Computed values

[GFN1-xTB (tight binding)] trigonal TiW3S4Se4 [#156]: volume = 17.8 Å³/atom
[HSE06+D3] AsN2F5 [Immm] (remark: doubtful: two programs disagree under rev-vdW-DF2): volume = 16.1 Å³/atom
[hybrid DFT (HSE06)] trigonal SrZnBiH [#156]: calculated smallest direct gap = 1.242 eV
[CAM-B3LYP] cubic Cu6PbWS8 [#216]: calculated band gap = 3.07 eV
[DFT (PBEsol)] monoclinic Cr2ZrTiN4 [#12], two-up, one-down spin sequence: density of states within about 0.4 eV of the Fermi level = 0.556 states/eV per atom, spin polarisation near the Fermi level = -6.62 %, largest spin moment on one atom = 2.221 μB, energy relative to the parallel start = 157.9 meV per Cr atom
[DFT (r2SCAN)] triclinic Pd6CuAuIn2 [#2], biaxial ε∥ = +0.8%, (001) plane: longest distance from Cu to its first shell of neighbours = 3.051 Å, strain normal to the (001) plane = -0.702 %
[r2SCAN+rVV10] RuF2Cl2 [Cmmm] (remark: not the ground state): formation energy = -1.40 eV/atom
[DFT (r2SCAN)] orthorhombic HfTiRh6In4 [#38], biaxial ε∥ = +2%, (001) plane: longest distance from Rh to its first shell of neighbours = 3.520 Å, strain normal to the (001) plane = -2.170 %